When the gas-phase reaction GeH3(OH) → GeH2 + H2O is calculated with transition-state theory on PBE0-D3(BJ) (remark: not checked against measurements), the log10(k∞/s⁻¹) at 200 °C is -12.4, the log10(k∞/s⁻¹) at 300 °C is -7.9 and the log10(k∞/s⁻¹) at 400 °C is -4.7.
When a surface O atom (bonded to 3 Hf, and to Si of the adsorbate; 1.3 Å below the adsorbate-free surface's top heavy atom) beside the adsorbed product of the step O-H* + Si(OEt)4 → O-Si(OEt)3* + EtOH on hydroxylated monoclinic HfO2(-111), with 2.3 terminal OH and 2.3 bridging OH per nm² (coverage 0.76 per nm²) is calculated with r²SCAN ΔSCF on r²SCAN+rVV10 geometries (remark: its lab check passed, but had no case like this; the product may have lower forms), the O 1s XPS peak position on a binding-energy scale zeroed at the adsorbate-free surface's vacuum level and calibrated with one measured line is 535.40 eV, the XPS chemical shift of O 1s from the substrate component is 0.20 eV, the initial-state contribution to the O 1s core-level shift relative to the substrate peak is -0.17 eV and the O 1s XPS shift due to final-state effects, measured from the substrate's own peak is 0.37 eV.
When Ir on Ga's site in InGaZnO4 (space group P2/m) (Ga and Zn ordered in rows, charge +3, spin 1/2, about Cs symmetry, nucleus: In with 6 O at 2.15 to 2.23 Å, 4.87 Å from the atom with the most spin) is calculated with HSE06 hybrid DFT (remark: the isotropic part lacks core polarization), the A_iso(¹¹⁵In) is -12.8 MHz and the b(¹¹⁵In) (A∥ = a + 2b) is -0.17 MHz.
When a surface Mo atom (bonded to O and 10 Mo, and to Cl of the adsorbate; 1.1 Å below the adsorbate-free surface's top heavy atom; one of 2 alike) beside reacted AlCl3 (split into AlCl2 (on O) and Cl (on Mo)) on Mo(110) slab with a p(2×1) array of O adatoms in threefold-coordinated hollows (½ monolayer) (coverage 0.89 per nm²) is calculated with r²SCAN ΔSCF on r²SCAN+rVV10 geometries (remark: its lab check passed, but had no case like this; other products may be lower), the binding energy E_b of the molybdenum 3d5/2 level with respect to the Fermi energy after calibration to one experimental line is 228.12 eV, the XPS chemical shift of Mo 3d5/2 from the substrate component is 0.23 eV, the initial-state contribution to the Mo 3d5/2 core-level shift relative to the substrate peak is 0.38 eV and the Mo 3d5/2 XPS shift due to final-state effects, measured from the substrate's own peak is -0.15 eV.
We ran PBE0-D3(BJ) on the gas-phase reaction Zr(NMe2)4(PH3) → Zr(NMe2)4 + PH3 and found that its R(Zr-P_LG) in the reactant, LG = leaving group is 3.021 angstrom, its total Wiberg-Mayer bond order to the leaving ligand is 0.21, its relaxed force constant of the dissociating bond is 20 N/m, its Bader charge of the leaving ligand in the reactant is 0.01 e and its D_e to unrelaxed fragments is 43 kJ mol⁻¹.
When Ge_Ti in TiSi (space group Pnma, orthorhombic) is calculated with r2SCAN meta-GGA (remark: not checked against measurements), the relative formation energy of Ge (most stable site = 0) under extreme Ti-rich conditions, at which a native defect forms at no energy cost is 6.86 eV, the relative formation energy of Ge (most stable site = 0) under extreme Si-rich conditions, at which a native defect forms at no energy cost is 0.00 eV and the defect formation energy relative to the lowest-energy Ge site, with chemical potentials halfway between their extremes is 3.35 eV.
We ran HSE06 hybrid DFT on Fe_In in zincblende InP (space group F-43m, cubic) (net spin 5 μB at charge 0 and 4 μB at charge -1) (remark: this level is far from its measurements) and found that its acceptor ionization energy (-/0) is 0.58 eV and its E_CBM - E(-/0) is 0.77 eV. In the lab, InP (F-43m) shows a defect level above the valence band of 0.8 eV (for Fe, acceptor (-/0), substitutional on cation site) and a defect level below the conduction band of 0.58 eV (for Fe, acceptor, most probable value).
We ran scalar-relativistic LDA on the Ti + Ta system (two neutral atoms in free space) (lowest electronic state found, relative to the separate atoms) (remark: not checked against measurements; lacks spin-orbit coupling, which matters here) and found that its potential energy of interaction with the atoms 1.6 Å apart is -0.614 eV, its potential energy of interaction with the atoms 1.8 Å apart is -4.381 eV and its potential energy of interaction with the atoms 2 Å apart is -5.018 eV.
We ran rev-vdW-DF2 on the reaction AlClF2* → AlClF* + F* on Al-terminated Al3Ta(110) (remark: this method puts whole depositions too far uphill) and found that its ΔE of reaction with adsorbates at infinite separation is 0.79 eV.
When the decomposition of surface-bound SiCl2SiCl3 to surface-bound SiCl3 and SiCl2 on silicon-terminated C54-TiSi2(111) is calculated with rev-vdW-DF2 (remark: not checked against measurements), the ΔE of reaction with adsorbates at infinite separation is -0.24 eV.
We ran HISS on a Si dangling bond (Si₂Ge back-bonds) near the interface of HfO2/SiO2 with Si0.5Ge0.5(001) strained to the Si lattice (0.5 Å into the Si0.5Ge0.5 from interface 1, the upper (001) face of Si0.5Ge0.5 against SiO2, total charge 0, reaction: Si• + H2 → Si-H + H) (remark: one path at one site in one model; the bonds that change differ from those named; the released atom ends up bonded, not free; the same calculation in HSE06 missed its lab check) and found that its activation barrier in the forward direction is 1.54 eV, its energy of the transition state relative to the final state is 1.31 eV and its total-energy change from initial to final state is 0.22 eV.
When Mg_Si in 4H-SiC (4H polytype, quasi-cubic (k) Si site, charge -2, no free-carrier scattering, 1e20 defects/cm³) is calculated with HSE06 (partly with r²SCAN force constants) + T-matrix and Boltzmann transport (remark: the same calculation in r2SCAN missed its lab check on dopants that give free carriers; the defect's scattering is probably a little low), the average phonon-defect scattering rate at 2 THz due to force-constant changes only is 0.083 ns⁻¹, the average phonon-defect scattering rate at 3 THz due to force-constant changes only is 0.42 ns⁻¹, the average phonon-defect scattering rate at 4 THz due to force-constant changes only is 1.5 ns⁻¹, the average phonon-defect scattering rate at 6 THz due to force-constant changes only is 23 ns⁻¹, the average phonon-defect scattering rate at 8 THz due to force-constant changes only is 130 ns⁻¹ and the average phonon-defect scattering rate at 12 THz due to force-constant changes only is 68 ns⁻¹.
We ran r2SCAN meta-GGA on an O atom (bonded to 1 In, 2 Ga and 1 Zn at 1.87 to 2.17 Å) in In-Ga-Zn oxide (amorphous, 2:2:1 metal atomic ratio) (defect-free, quenched sample 5) (remark: such values missed their lab check; a learned potential made the glass) and found that its C_Q(¹⁷O) is 2.64 MHz and its asymmetry η_Q of the quadrupole coupling tensor is 0.82.
We ran PBE0-D3(BJ)//ωB97X-D3(BJ) on the gas-phase ion-pair formation e⁻ + Zr(NMe2)4 → Zr(NMe2)3⁺ + NMe2⁻ + e⁻ (remark: not checked against measurements) and found that its thermochemical reaction threshold ΔE(0 K) is 8.38 eV.
When Si_O in anatase (TiO2) is calculated with r²SCAN with HSE06 band edges (remark: a charge may not be stable; a further charge may be stable), the highest thermodynamically stable charge state is 6 e.
We ran detailed balance with unit sticking on rev-vdW-DF2 on BHF2* on Ru(0001) (remark: this method missed its lab check on binding energies) and found that its lg(k_des/s⁻¹) at T = 200 °C is 5.6, its lg(k_des/s⁻¹) at T = 300 °C is 7.3 and its lg(k_des/s⁻¹) at T = 400 °C is 8.5.